DFT results

[DFT-r2SCAN] Hf in P6_3/mmc, Cr_Hf at the (0001) I2 stacking fault: distance between chromium and its closest atom, for Cr on the site nearest the fault plane = 3.124 Å, nearest-neighbor distance of Cr far from the fault = 3.088 Å, V_rel (far from the fault) = -5.9 Å^3